First-principles data

* C1 Co6 In2 N1 (space group Fm-3m): WC (remark: doubtful: it includes the strain energy of another functional's geometry) E_mix (ref. Co3InN and Co3InC, both Pm-3m) 13.38 meV/atom